Simulation summary

DFT (LDA) predicts that SnWS3Se (space group P3m1) has a DOS within ~0.2 eV of EF of 0.224 states/eV per atom.

WC predicts that B1 zirconium monocarbide has a DOS within ~0.2 eV of EF of 0.153 states/eV per atom and a mean Fermi velocity ⟨vF⟩ of 5.630 10⁵ m/s.